First-principles data

Tl2O2ClI (Pmm2) by HLE17 → calculated smallest direct gap 0.343 eV
Cs2Li2SeTe (P4mm) by hybrid DFT (HSE06) → calculated smallest direct gap 3.179 eV, hole mass (harmonic mean over directions) 0.855 m_e
ordered Al₀.₅In₀.₅N (Pmn2₁, No. 31) by MS-B86bl → calculated smallest direct gap 1.126 eV [observed: Al0.5In0.5N (alloy, wurtzite, P63mc): optical gap = 2.56 eV (film, sputtered on sapphire, degenerate n-type 10^20-10^21 cm-3, Burstein-Moss shifted)]
Lu2Al2GaN5 (R-3m) by hybrid DFT (HSE06) → calculated smallest direct gap 3.185 eV